Q: What does r2SCAN meta-GGA give for an O atom (bonded to 1 Ga and 2 Zn; 2.93 Å from the defect) at interstitial H (charge -1; as a hydroxyl; nearest metals Zn at 2.5 Å, Zn at 2.5 Å, Zn at 3.2 Å, Ga at 3.6 Å and In at 3.6 Å) in low-density non-crystalline InGaZnO4 (mass density 4.75 g/cm³) (remark: not checked against measurements; a learned potential made the glass; metals trap two of the electrons, and in HSE06 such forms are almost never as stable as charge +1; without the cell's charged background, about 0.2 eV higher per unit of positive charge; with the core hole its sign may differ)?
A: The initial-state O 1s binding-energy shift (relative to its element's mean in the defect-free film) is -0.36 eV and the initial-state O 1s binding-energy shift (relative to the same atom without the defect) is -0.37 eV.